DFT results

At the DFT-r2SCAN level, Ga-site-doped GaAs (F-43m) with 8.1×10²⁰ Sn atoms per cm³ (3.7% of that sublattice) (periodic array of neutral dopants, at the undoped r2SCAN lattice, no spin-orbit coupling) (remark: not checked against measurements) shows a computed band gap of the pristine host of 0.926 eV.
According to DFT-r2SCAN, Si (Fd-3m) with Pb on 3.12% of the Si sites (1.5×10²¹ cm⁻³) (periodic array of neutral dopants, at the undoped r2SCAN lattice, no spin-orbit coupling) (remark: not checked against measurements) has a computed band gap of the pristine host of 0.779 eV.
At the LAK on r2SCAN+rVV10 geometries level, 2H-phase MoSe<sub>2</sub> (P63/mmc) with 12.5% substitution of Nb for Mo (dopant density 2.0×10²¹ cm⁻³) (bulk layered crystal, periodic array of neutral dopants, at the undoped r2SCAN+rVV10 lattice, no spin-orbit coupling) (remark: not checked against measurements) shows a computed band gap of the pristine host of 1.062 eV.
At the LAK on r2SCAN+rVV10 geometries level, 2H-MoSe<sub>2</sub> (space group P63/mmc) with Ta replacing 3.12% of the Mo atoms (5.0×10²⁰ cm⁻³) (bulk layered crystal, periodic array of neutral dopants, at the undoped r2SCAN+rVV10 lattice, no spin-orbit coupling) (remark: not checked against measurements) shows a computed band gap of the pristine host of 1.063 eV.
According to DFT-r2SCAN, 4H-SiC (P63mc) with P on 1.56% of the C sites (7.6×10²⁰ cm⁻³) (periodic array of neutral dopants, site beside 4 Si (hexagonal), at the undoped r2SCAN lattice, site symmetry 3m, no spin-orbit coupling) (remark: not checked against measurements) has a computed band gap of the pristine host of 2.605 eV.
According to r2SCAN on r2SCAN+rVV10 geometries, 2H-phase MoSe<sub>2</sub> (P63/mmc) with 6.25% substitution of Cl for Se (dopant density 2.0×10²¹ cm⁻³) (bulk layered crystal, periodic array of neutral dopants, at the undoped r2SCAN+rVV10 lattice, no spin-orbit coupling) (remark: not checked against measurements) has a computed band gap of the pristine host of 0.998 eV.
At the LAK on r2SCAN geometries level, Si3Ge (P-4m2) with Al on 1.56% of the Ge sites (1.9×10²⁰ cm⁻³) (ordered alloy, periodic array of neutral dopants, at the undoped r2SCAN lattice, no spin-orbit coupling) (remark: not checked against measurements) shows a computed band gap of the pristine host of 0.929 eV.
At the r2SCAN on r2SCAN+rVV10 geometries level, 2H-WSe<sub>2</sub> (space group P63/mmc) with Ta replacing 2% of the W atoms (3.2×10²⁰ cm⁻³) (bulk layered crystal, periodic array of neutral dopants, at the undoped r2SCAN+rVV10 lattice, no spin-orbit coupling) (remark: not checked against measurements) shows a computed band gap of the pristine host of 1.136 eV.
According to LAK on r2SCAN geometries, InP (F-43m) with Be on 1.56% of the In sites (3.1×10²⁰ cm⁻³) (periodic array of neutral dopants, at the undoped r2SCAN+rVV10 lattice, no spin-orbit coupling) (remark: not checked against measurements) has a computed band gap of the pristine host of 1.599 eV.
According to DFT-r2SCAN, GaN (P63mc) with Sn on 6.25% of the Ga sites (2.7×10²¹ cm⁻³) (periodic array of neutral dopants, at the undoped r2SCAN lattice, no spin-orbit coupling) (remark: not checked against measurements) has a computed band gap of the pristine host of 2.327 eV.
According to DFT-r2SCAN, Ge (Fd-3m) with B on 1.56% of the Ge sites (6.8×10²⁰ cm⁻³) (periodic array of neutral dopants, at the undoped r2SCAN lattice, no spin-orbit coupling, conduction band edge taken at L) (remark: not checked against measurements; the band edge that is followed isn't the host's outermost in this method) has a computed band gap of the pristine host of 0.448 eV.
At the HSE06 on r2SCAN geometries level, bulk SnO<sub>2</sub> (P42/mnm) in which Br substitutes for 3.12 mol% of the O (dopant density 1.7×10²¹ cm⁻³) (periodic array of neutral dopants, at the undoped r2SCAN lattice, site symmetry m, no spin-orbit coupling) (remark: not checked against measurements) shows a computed band gap of the pristine host of 2.827 eV.
According to DFT-r2SCAN, bulk SnO<sub>2</sub> (P42/mnm) in which Bi substitutes for 4.17 mol% of the Sn (dopant density 1.1×10²¹ cm⁻³) (periodic array of neutral dopants, at the undoped r2SCAN lattice, no spin-orbit coupling) (remark: not checked against measurements) has a computed band gap of the pristine host of 1.787 eV.
According to TASK on r2SCAN geometries, In-site-doped InP (F-43m) with 3.1×10²⁰ Ge atoms per cm³ (1.56% of that sublattice) (periodic array of neutral dopants, at the undoped r2SCAN+rVV10 lattice, no spin-orbit coupling) (remark: not checked against measurements) has a computed band gap of the pristine host of 1.835 eV.
According to TASK on r2SCAN geometries, 4H-SiC (P63mc) doped with indium to 1.0×10²¹ cm⁻³ (2.08% of the silicon sites) (periodic array of neutral dopants, site beside 4 C (hexagonal), at the undoped r2SCAN lattice, site symmetry 3m, no spin-orbit coupling) (remark: not checked against measurements) has a computed band gap of the pristine host of 2.954 eV.
At the HSE06 on r2SCAN geometries level, 4H-SiC (P63mc) with N on 1.56% of the C sites (7.6×10²⁰ cm⁻³) (periodic array of neutral dopants, site beside 4 Si (quasi-cubic), at the undoped r2SCAN lattice, site symmetry 3m, no spin-orbit coupling) (remark: not checked against measurements) shows a computed band gap of the pristine host of 3.136 eV.